| formula | symmetry | system | method | remark | result |
|---|---|---|---|---|---|
| MgAg2SiSe4 | I-42m | -1.5% uniaxial strain along [001] | HSE | - | lowest optical phonon at the zone centre (negative if imaginary) 42.81 cm⁻¹ |
| half-Heusler TiPtGe | - | -1.6% (001) biaxial strain | PET-OMat-S (machine-learned potential) | - | lowest optical phonon at the zone centre (negative if imaginary) 190.8 cm⁻¹ |
| Ta4Nb2C3 | P31m | - | HSE | - | lowest optical phonon at the zone centre (negative if imaginary) 131.7 cm⁻¹ |
| tetragonal CuAuCdGeTe4 | I-4, No. 82 | - | PET-OMAD-S (machine-learned potential) | - | lowest optical phonon at the zone centre (negative if imaginary) 27.46 cm⁻¹ |
| TiNb5 | C2/m | - | PET-MAD-S 1.6 (machine-learned potential) | - | lowest optical phonon at the zone centre (negative if imaginary) 110.7 cm⁻¹ |
| Si5C | P3m1 | at 4 GPa | GGA-PBEsol | - | lowest optical phonon at the zone centre (negative if imaginary) 88.82 cm⁻¹ |
| monoclinic Ba2HgO2Br2 | C2/m, No. 12 | ε_[001] = -1.2%, uniaxial | r2SCAN+D4 | - | lowest optical phonon at the zone centre (negative if imaginary) 65.65 cm⁻¹; mean electronic relative permittivity 3.665; long-wavelength refractive index (mean over directions) 1.914 |
| monoclinic Li4Sr3SnSiN6 | Cm, No. 8 | - | GGA-PBEsol | - | lowest optical phonon at the zone centre (negative if imaginary) 48.95 cm⁻¹; mean electronic relative permittivity 5.603; long-wavelength refractive index (mean over directions) 2.367 |
| rhombohedral MgHgZn3Te5 | R3m, No. 160 | - | r²SCAN | - | lowest optical phonon at the zone centre (negative if imaginary) 21.68 cm⁻¹; lattice thermal conductivity across the c axis at 300 K 3.415 W/(m K) |
| triclinic NSe2O | P-1, No. 2 | at 1 GPa | rVV10 | - | lowest optical phonon at the zone centre (negative if imaginary) 42.60 cm⁻¹ |
| tetragonal ScTiO | P4/nmm, No. 129 | - | HSE | - | lowest optical phonon at the zone centre (negative if imaginary) 190.7 cm⁻¹ |
| Mo2SeTe3 | Pm | -1.5% uniaxial strain along [100] | rVV10 | - | lowest optical phonon at the zone centre (negative if imaginary) 94.17 cm⁻¹ |
| rhombohedral Ag5Pd | R32, No. 155 | with the lattice vectors of Ag5In | PET-MAD-S 1.6 (machine-learned potential) | - | lowest optical phonon at the zone centre (negative if imaginary) 61.42 cm⁻¹ |
| tetragonal Nb2Ni4Al3Ge3 | I4/mmm, No. 139 | at 10 GPa | MACE-MPA-0 (machine-learned potential) | - | lowest optical phonon at the zone centre (negative if imaginary) 87.82 cm⁻¹ |
| tetragonal CsNaMg2As2 | P4mm, No. 99 | - | PBE0 | - | lowest optical phonon at the zone centre (negative if imaginary) 58.05 cm⁻¹ |
| tetragonal TiTa2NbC4 | P4/mmm, No. 123 | - | SevenNet-l3i5 (machine-learned potential) | - | lowest optical phonon at the zone centre (negative if imaginary) 91.72 cm⁻¹ |
| ScZr3Ga2 | P-4m2 | - | GGA-PBEsol | - | lowest optical phonon at the zone centre (negative if imaginary) 74.64 cm⁻¹; resistivity from phonons at 300 K (in the basal plane) 53.36 μΩ cm; resistivity from phonons at 300 K (along c) 85.20 μΩ cm; electron-phonon coupling constant λ 0.568; electrons' mean free path at 300 K 3.085 nm |
| rhombohedral Rb2AuI | R3m, No. 160 | - | GGA-PBEsol | - | lowest optical phonon at the zone centre (negative if imaginary) 40.60 cm⁻¹; mean electronic relative permittivity 3.346; long-wavelength refractive index (mean over directions) 1.829; birefringence (extraordinary less ordinary index) 0.052 |
| TiSnPtS6 | P3m1 | +3.6% shear strain between [1-100] and [11-20] | rVV10 | doubtful: the cells may differ in a second way, such as a distortion that only some of them made, so their differences needn't come from the stated change | lowest optical phonon at the zone centre (negative if imaginary) 24.02 cm⁻¹ |
| orthorhombic Zr2Pd2LiAg | Amm2, No. 38 | - | MACE-MPA-0 (machine-learned potential) | - | lowest optical phonon at the zone centre (negative if imaginary) -29.47 cm⁻¹ |
| tetragonal germanium disulphide (GeS2) | I-42d, No. 122 | +3% biaxial strain in (001), no Poisson relaxation | PET-OMat-S (machine-learned potential) | - | lowest optical phonon at the zone centre (negative if imaginary) 80.60 cm⁻¹ |
| tetragonal Co4Al3Ge | P4/mmm, No. 123 | - | BEEF-vdW | - | lowest optical phonon at the zone centre (negative if imaginary) 94.18 cm⁻¹ |
| rhombohedral CaBi2ZrO6 | R3, No. 146 | at 6 GPa | r²SCAN | - | lowest optical phonon at the zone centre (negative if imaginary) 83.17 cm⁻¹; mean electronic relative permittivity 5.362; long-wavelength refractive index (mean over directions) 2.316; birefringence (extraordinary less ordinary index) -0.079 |
| Ca3Mn2O5 | Immm | - | PET-OMat-S (machine-learned potential) | - | lowest optical phonon at the zone centre (negative if imaginary) 85.08 cm⁻¹ |